DFT results

Task: estimate the HSE06 result for interstitial Ni in alpha-Al2O3 (R-3c) (charge +3, spin 1/2, about Ci symmetry, nucleus: Al with 6 O at 1.82 to 2.06 Å, 3.72 Å from the atom with the most spin, mean of 2 alike) (remark: the isotropic part lacks core polarization).
Answer: ²⁷Al isotropic hyperfine coupling constant 2.65 MHz and ²⁷Al dipolar hyperfine coupling b (A∥ = a_iso + 2b) 0.93 MHz